{"formula": "monoclinic zirconium oxide", "case": "nearest-neighbor Nb_Zr–V_O pair, charge 0, spin 1/2, on the O site with 4 Zr at a mean 2.21 Å, about C1 symmetry, nucleus: Zr with 6 O at 2.04 to 2.25 Å, 3.46 Å from the atom with the most spin", "xc": "DD-PBE0 on HSE06 geometries", "remark": "not checked against measurements", "quadrupolar coupling constant of ⁹¹Zr [MHz]": -41.9}